First-principles data

compound, space group, system, method, remark, result
CuAlSeS, I2₁2₁2₁, holes, r2SCAN + SOC, -, S at carrier concentration 1e+18 cm⁻³ and T = 600 K 737 μV/K; S at carrier concentration 1e+19 cm⁻³ and T = 600 K 539 μV/K; S at carrier concentration 1e+20 cm⁻³ and T = 600 K 348 μV/K; S at carrier concentration 1e+21 cm⁻³ and T = 600 K 183 μV/K
beta-CdC₂O₄, -, electrons in the conduction band, r2SCAN + SOC, -, S at carrier concentration 1e+18 cm⁻³ and T = 600 K -821 μV/K; S at carrier concentration 1e+19 cm⁻³ and T = 600 K -622 μV/K; S at carrier concentration 1e+20 cm⁻³ and T = 600 K -424 μV/K; S at carrier concentration 1e+21 cm⁻³ and T = 600 K -229 μV/K
CsB₃O₅, P2₁2₁2₁, holes, HSE06 + SOC, "The holes are so heavy that they may hop rather than move in bands, which the calculation assumes", S at carrier concentration 1e+18 cm⁻³ and T = 600 K 819 μV/K; S at carrier concentration 1e+19 cm⁻³ and T = 600 K 621 μV/K; S at carrier concentration 1e+20 cm⁻³ and T = 600 K 423 μV/K; S at carrier concentration 1e+21 cm⁻³ and T = 600 K 225 μV/K
Cs₃(B₁₂H₁₂)Br, R3̄m, holes, HSE06 + SOC, -, S at carrier concentration 1e+18 cm⁻³ and T = 600 K 761 μV/K; S at carrier concentration 1e+19 cm⁻³ and T = 600 K 563 μV/K; S at carrier concentration 1e+20 cm⁻³ and T = 600 K 364 μV/K; S at carrier concentration 1e+21 cm⁻³ and T = 600 K 164 μV/K
YRhTeO₆, P3̄1c, electrons in the conduction band, r2SCAN + SOC, -, S at carrier concentration 1e+18 cm⁻³ and T = 600 K -818 μV/K; S at carrier concentration 1e+19 cm⁻³ and T = 600 K -620 μV/K; S at carrier concentration 1e+20 cm⁻³ and T = 600 K -421 μV/K; S at carrier concentration 1e+21 cm⁻³ and T = 600 K -221 μV/K
CaC₂O₂N₂, R3c, holes, r2SCAN + SOC, -, S at carrier concentration 1e+18 cm⁻³ and T = 600 K 792 μV/K; S at carrier concentration 1e+19 cm⁻³ and T = 600 K 593 μV/K; S at carrier concentration 1e+20 cm⁻³ and T = 600 K 394 μV/K; S at carrier concentration 1e+21 cm⁻³ and T = 600 K 190 μV/K
beta-AgVO3, Cm, electrons, HSE06 + SOC, -, S at carrier concentration 1e+18 cm⁻³ and T = 600 K -781 μV/K; S at carrier concentration 1e+19 cm⁻³ and T = 600 K -583 μV/K; S at carrier concentration 1e+20 cm⁻³ and T = 600 K -385 μV/K; S at carrier concentration 1e+21 cm⁻³ and T = 600 K -191 μV/K
cubic RbCdF₃, -, electrons in the conduction band, HSE06 + SOC, -, S at carrier concentration 1e+18 cm⁻³ and T = 600 K -479 μV/K; S at carrier concentration 1e+19 cm⁻³ and T = 600 K -284 μV/K; S at carrier concentration 1e+20 cm⁻³ and T = 600 K -113 μV/K
GaGeAsSe, P3m1, holes, HSE06 + SOC, -, S at carrier concentration 1e+18 cm⁻³ and T = 600 K 485 μV/K; S at carrier concentration 1e+19 cm⁻³ and T = 600 K 291 μV/K; S at carrier concentration 1e+20 cm⁻³ and T = 600 K 121 μV/K
andalusite-type Al₂GeO₅, -, electrons in the conduction band, HSE06 + SOC, -, S at carrier concentration 1e+18 cm⁻³ and T = 600 K -471 μV/K; S at carrier concentration 1e+19 cm⁻³ and T = 600 K -276 μV/K; S at carrier concentration 1e+20 cm⁻³ and T = 600 K -108 μV/K
Nb₃Ru₅B₂, P4/mbm, holes, r2SCAN + SOC, "The undoped crystal's own electrons and holes change the coefficient by 10 μV/K or more up to 10²¹ per cm³ at 300 K, up to 10²¹ at 600 K and up to 10²¹ at 900 K, and the second set's often at heavier doping and lower temperature too. Those values hang on the overlap, and on giving electrons and holes the same relaxation time. r2SCAN can close a real gap", S at carrier concentration 1e+18 cm⁻³ and T = 600 K 8 μV/K; S at carrier concentration 1e+19 cm⁻³ and T = 600 K 8 μV/K; S at carrier concentration 1e+20 cm⁻³ and T = 600 K 8 μV/K; S at carrier concentration 1e+21 cm⁻³ and T = 600 K 7 μV/K
matlockite-type CaHBr, -, electrons in the conduction band, r2SCAN + SOC, -, S at carrier concentration 1e+18 cm⁻³ and T = 600 K -597 μV/K; S at carrier concentration 1e+19 cm⁻³ and T = 600 K -400 μV/K; S at carrier concentration 1e+20 cm⁻³ and T = 600 K -217 μV/K; S at carrier concentration 1e+21 cm⁻³ and T = 600 K -94 μV/K